Simulation summary

hybrid DFT (HSE06) run on scandium lead hafnium oxide Sc2PbHfO6 (#146), neutral O vacancy defect (v_O) (site 2 of 2), cell size N_atoms = 40 finished: average nearest-neighbor outward relaxation at the defect site = 0.114 Å, max. displacement of host atoms = 0.379 Å
DFT (r2SCAN) run on Zn6SeTe5 (#6), neutral Zn vacancy defect (v_Zn) (site 1 of 6), cell size N_atoms = 24 finished: average nearest-neighbor outward relaxation at the defect site = -0.069 Å, max. displacement of host atoms = 0.155 Å
DFT (r2SCAN) run on La-Pt-Au-Al compound La2PtAu3Al4 (#115), neutral La vacancy defect (v_La), cell size N_atoms = 30 finished: average nearest-neighbor outward relaxation at the defect site = -0.020 Å, max. displacement of host atoms = 0.062 Å
DFT (r2SCAN) run on vanadium ruthenium germanide VRu4Ge3 (#139), neutral vanadium antisite on the Ru site, cell size N_atoms = 32 (remark: doubtful) finished: average nearest-neighbor outward relaxation at the defect site = -0.033 Å, max. displacement of host atoms = 0.134 Å